Computed values

Crystal, Symmetry, Case, Functional, Remark, Magnetic moment per atom [μ_B/atom]
F6 Mo1 Zn1(11-20) surface, "R-3, No. 148", 5.2 Å thick, HSE12s, -, 0.2
Co4 Pt3(100) surface, "I4/mmm, No. 139", 6.6 Å thick, r²SCAN, -, 1.3
B19 TiAu, Pmma, "(100) surface, 13.8 Å film", HSE12s, "doubtful: the cells may be in different spin or electronic states, so their differences needn't come from the stated change", 0.8
Co1 Y2 Zn1, "P4/mmm, No. 123", -, OFR2, -, 0.1
As1 Te1 V1, "Immm, No. 71", -, HSE06, -, 0.4
Eu1 In4, -, "(110) thin film, about 9 Å thick, with tin in place of the outermost indium", HISS, -, 1.4
Fe2CoPd3, P4/mmm, "(110) surface, 5.6 Å film", HSE06, "doubtful: the cells may be in different spin or electronic states, so their differences needn't come from the stated change", 1.6
Fe1 Pd1 Si2 Y1(100) surface, "I-4m2, No. 119", 7.9 Å thick, r²SCAN, -, 0.4
Co3 Rh1, "P4/mmm, No. 123", -, N12, -, 1.4
VNbO4, P2/c, "(001) surface, 7.5 Å film", v2-sregTM, -, 0.3
Dy1 Tl1(110) surface, "Pm-3m, No. 221", 8.0 Å thick, PBEsol, -, 2.3
Cu1 Fe2 Pt3, "P4/mmm, No. 123", -, GAM, -, 1.2
Co2 Ge4 Hf3(010) surface, "C2/m, No. 12", 7.9 Å thick, HSE06, -, 0.3
Ag2 Cr1 F8 Ga1(010) surface, "Cmmm, No. 65", 7.6 Å thick, r²SCAN+rVV10, -, 0.2
Cr1 F6 Tl2, "P-3m1, No. 164", -, r²SCAN, -, 0.2
Fe7 Zr6(10-11) surface, "R-3m, No. 166", 12.7 Å thick, PBEsol, -, 0.7
Co1 I2 O6(100) surface, "P2_1, No. 4", 10.8 Å thick, PBEsol, -, 0.3
Fr3FeF6, Fm-3m, -, N12, -, 0.5
I5 K2 Mn1, "I4mm, No. 107", -, r²SCAN+rVV10, -, 0.5
Co2 Fe5 Mn1(010) surface, "Cmm2, No. 35", 3.9 Å thick, PBEsol, doubtful, 1.9
Mn3 Ni2(001) surface, "P4/mmm, No. 123", 7.6 Å thick, r²SCAN+rVV10, -, 2.6
Fe7 Mn1(100) surface, "I4/mmm, No. 139", 9.9 Å thick, HSE06, -, 2.9
EuZnSbF, -, "(100) film, about 8 Å thick", r²SCAN, -, 1.7
Nb1 Pd1, -, "(100) thin film, film thickness ~9 Å, plane indexed on the ordered lattice, V replacing the outermost Nb atoms", v2-sregTM, -, 0.3